Calculated properties

1. intermetallic MoNi, (110) slab, about 11 Å thick ({100} on the underlying cubic axes), with Pt for the outermost Ni: DFT (PBEsol) density of states within about 0.2 eV of the Fermi level 1.050 states/eV per atom
2. Ba2LaNbO6 (C2/m), Cl substituting for O (3-fold site), 1 in 18: SevenNet-l3i5 (machine-learned potential) substitution energy 2.3 eV
3. tin oxide SnO$_{2}$, (001) slab, about 8 Å thick, with Si for the outermost Sn: DFT (PBE) mean distance to the nearest neighbour 1.832 Å, height between the outermost atoms 6.388 Å, distance from a replaced site to the nearest atom of the rest of the film 1.668 Å
4. MgZn3F8 (Immm): PET-MAD-S 1.6+D3(BJ) (machine-learned potential) energy of formation -2.9 eV per atom
5. hexagonal titanium tantalum silicide TiTaSi$_{2}$ (P$\bar{6}$m2), Mo incorporated on the Ta sublattice (Mo$_{\mathrm{Ta}}$), 1 in 9: r2SCAN meta-GGA density of states within about 0.4 eV of the Fermi level 0.464 states/eV per atom
6. monoclinic GeSn$_{3}$ (P2/m): DFT-LDA density of states within about 0.4 eV of the Fermi level 0.126 states/eV per atom
7. RbO (Immm), (100) surface, 4.2 Å film: r2SCAN meta-GGA mean distance to the nearest neighbour 2.090 Å, distance between the film's outermost nuclei 2.123 Å, shortest distance between two atoms 1.519 Å
8. rhombohedral intermetallic CoFe(11$\bar{2}$0) slab (R$\bar{3}$m), 6.2 Å film: DFT (PBEsol) net moment 2.2 μB per atom
9. orthorhombic chromium titanium sulfide CrTiS$_{4}$ (Cmmm), neutral Ti vacancy (V$_{\mathrm{Ti}}$), 24-atom cell: DFT (PBE) mean outward shift of the defect site's first shell of neighbours 0.048 Å, largest shift of a host atom 0.220 Å
10. Pb4I7Br, sheet: DFT (PBEsol) ionization potential 6.3 eV
11. trigonal yttrium aluminum nitride YAlN$_{2}$(11$\bar{2}$0) slab (P3m1), 3.4 Å film: DFT (PBEsol) ionization potential 3.8 eV
12. cubic intermetallic Cu$_{7}$AuAg$_{4}$Sn$_{4}$ (P$\bar{4}$3m): r2SCAN meta-GGA volume 16 Å³ per atom